First-principles data

Formula & Symmetry & Case & Functional & Remark & Result \\
\hline
Ga2Sn2Bi & P4/mbm & (100) surface, 12.8 Å film & PBEsol & doubtful & density of states N(E) averaged over approximately EF ± 0.2 eV 0.387 states/eV per atom \\
In₄PAs₃ & No. 166 & (112̄0)-oriented surface, d_slab = 9.9 Å & r2SCAN & - & density of states N(E) averaged over approximately EF ± 0.2 eV 0.376 states/eV per atom \\
InPd4Sb3 & Imm2 & (100) surface, 8.1 Å film & r2SCAN & - & density of states N(E) averaged over approximately EF ± 0.2 eV 0.563 states/eV per atom \\
CoPt₂Ni₃ & No. 164 & (101̄0)-oriented surface, d_slab = 4.6 Å & HSE06 & - & density of states N(E) averaged over approximately EF ± 0.2 eV 0.374 states/eV per atom; DOS spin polarization near EF -25.76 % \\
NdIrP & No. 109 & (1 1 0)-oriented surface, d_slab = 4.3 Å & r2SCAN & - & density of states N(E) averaged over approximately EF ± 0.2 eV 0.799 states/eV per atom; DOS spin polarization near EF 78.36 %; largest atomic spin magnetic moment 3.277 μ_B \\
Sc₂ZrPd & No. 123 & - & TM & - & density of states N(E) averaged over approximately EF ± 0.2 eV 1.119 states/eV per atom; average Fermi velocity 2.921 10⁵ m/s \\
CoGaGe & No. 129 & (1 0 0)-oriented surface, d_slab = 5.9 Å & PBEsol & - & density of states N(E) averaged over approximately EF ± 0.2 eV 0.827 states/eV per atom; largest atomic spin magnetic moment 0.221 μ_B \\
Hf₅Pd₃ & No. 123 & - & r2SCAN & - & density of states N(E) averaged over approximately EF ± 0.2 eV 0.733 states/eV per atom \\
TaGa₂Al & No. 139 & (1 0 0)-oriented surface, d_slab = 7.6 Å & PBEsol & - & density of states N(E) averaged over approximately EF ± 0.2 eV 0.488 states/eV per atom \\
HfTi₂Si₂ & No. 127 & (1 0 1)-oriented surface, d_slab = 10.5 Å & r2SCAN+SOC & - & density of states N(E) averaged over approximately EF ± 0.2 eV 0.791 states/eV per atom \\
Y₂Al₃Si₂ & No. 12 & (1 0 0)-oriented surface, d_slab = 14.9 Å & r2SCAN & - & density of states N(E) averaged over approximately EF ± 0.2 eV 0.417 states/eV per atom \\
AgAuCuSn & No. 11 & (1 0 0)-oriented surface, d_slab = 10.2 Å & MS0 & doubtful & density of states N(E) averaged over approximately EF ± 0.2 eV 0.397 states/eV per atom \\
Y₄SiSe₃ & No. 139 & (1 0 0)-oriented surface, d_slab = 5.7 Å & HSE06 & doubtful & density of states N(E) averaged over approximately EF ± 0.2 eV 0.314 states/eV per atom \\
Pt₃Sn & No. 194 & - & TASK & - & density of states N(E) averaged over approximately EF ± 0.2 eV 0.478 states/eV per atom \\
EuOF & R-3m & - & BEEF-vdW & - & density of states N(E) averaged over approximately EF ± 0.2 eV 1.236 states/eV per atom; DOS spin polarization near EF 100 %; largest atomic spin magnetic moment 6.043 μ_B \\
Nb3Ni2 & I4/mmm & (110) surface, 9.0 Å film & AM05 & - & density of states N(E) averaged over approximately EF ± 0.2 eV 1.159 states/eV per atom \\